Simulation summary

We ran DD-PBE0 on HSE06 geometries on the Mn–B complex (Mnᵢ–B(Si)) in diamond cubic silicon (charge +1, spin 5/2, about C3v symmetry, nucleus: Si with 1 B at 2.09 Å and 3 Si at 2.39 Å, 4.3 Å from the atom with the most spin) and found that its net spin on the atom (in its Voronoi cell) is 0.018 electrons.